Simulation summary

compound, case, functional, mean Al-C bond length [Å], mean Al-N bond length [Å], shortest intermolecular C-H contact [Å], shortest intermolecular C-C contact [Å], shortest intermolecular H-H contact [Å]
solid Al2(C2H7N2)2(Me)4 (C2H7N2 has SMILES CN(C)[NH-]), "molecular crystal, space group P-1, 1 formula unit per primitive cell, hypothetical packing copied from the Ga analogue", rev-vdW-DF2, 1.975, 1.980, 2.88, 3.47, 2.34